{"formula": "ThRhSb", "sg": "F-43m", "case": "electrons", "xc": "HSE06 with spin–orbit coupling", "S (300 K, doping 1e+18 cm⁻³) [μV/K]": -532, "S (300 K, doping 1e+19 cm⁻³) [μV/K]": -336, "S (300 K, doping 1e+20 cm⁻³) [μV/K]": -156, "S (300 K, doping 1e+21 cm⁻³) [μV/K]": -49}